Calculated properties

PBEsol+D3 predicts that Be2Cd5GaSe8 (I222) (long dopant–dopant distance) has a calculated largest spacing between adjacent energy levels near the Fermi level of 0.644 eV and a calculated E_gap (HOMO-LUMO) of 0.192 eV. DFT (PBEsol) predicts that Ti2Ru3Sb2(11-20) (R3m) (4.4 Å thick layer) has a surface energy γ of 1.76 J/m².